Simulation summary

InGaPSb (space group P3m1, trigonal) / DFT (r2SCAN) (remark: without LO-TO splitting) / highest phonon wavenumber at q = 0 (without LO–TO splitting): 312 cm⁻¹
SrLuAgSe$_3$ (space group Cmcm, orthorhombic) / SevenNet-0 (machine-learned potential) / enthalpy of formation: -1.49 eV per atom
Li2MgCdP2 (space group P-4m2) / DFT (LDA) / theoretical E$_{gap}$: 1.29 eV
CaRhSn3 (space group I4mm) / optB88-vdW / theoretical E$_{gap}$: 0.00 eV